DFT results

Compound	Space group	Method	Result
orthorhombic NaAg₃O₂	Ibam, No. 72	r²SCAN	lowest r2SCAN phonon frequency among zone-center optical and cell-doubling modes 23 cm⁻¹
L12 Ni3Ge	Pm-3m	r2SCAN, Reuss's bound at 300 K	bulk modulus in the Reuss approximation at room temperature from the r2SCAN meta-GGA 203.2 GPa